Q: What does r2SCAN with HSE06 band edges give for Ba vacancy in Ba3MgSb2O9 [P63/mmc] (site 4f at 1/3 2/3 0.09, in the growth that favours it most)?
A: The formation energy (EF = Eg/2) is 1.42 eV.

Task: estimate the r2SCAN+rVV10 with HSE06 band edges result for P on Si's site in Hg2GeSiAs4 [I-4] (in the growth that favours it most).
Answer: formation energy (EF = Eg/2) 0.52 eV

Q: What does r2SCAN with HSE06 band edges give for Zn_Ba in tetragonal ZnBaAsF [P4/nmm] (in the growth limit that most favours this defect)?
A: The formation energy (EF = Eg/2) is 2.44 eV.

Q: What does r2SCAN+rVV10 with HSE06 band edges give for Ag_Cd in tetragonal AlCd2AgTe4 [I-42m] (in the growth limit that most favours this defect)?
A: The formation energy (EF = Eg/2) is 0.05 eV.

Task: estimate the r2SCAN+rVV10 with HSE06 band edges result for Si on Al's site in In7AlAs8 [F-43m] (in the growth that favours it most).
Answer: formation energy (EF = Eg/2) 0.22 eV

Task: estimate the r2SCAN+rVV10 with HSE06 band edges result for H_i in tetragonal ordered Cd0.5Zn0.5Te [P-4m2] (in the growth limit that most favours this defect).
Answer: formation energy (EF = Eg/2) 2.10 eV

Task: estimate the r2SCAN with HSE06 band edges result for Mg_Cu in rhombohedral Zr7Cu4S16 [R3m] (under growth conditions most conducive to the defect, on the 3a site at (0, 0, 0.29)) (remark: Its formation energy is below zero at every Fermi level, so either the crystal takes up this defect in bulk, or a competing phase that would limit it isn't listed).
Answer: formation energy (EF = Eg/2) -0.94 eV

Q: What does r2SCAN+rVV10 with HSE06 band edges give for Li_Zn in orthorhombic ZnSr2P2 [Ibam] (in the growth limit that most favours this defect)?
A: The formation energy (EF = Eg/2) is -0.03 eV.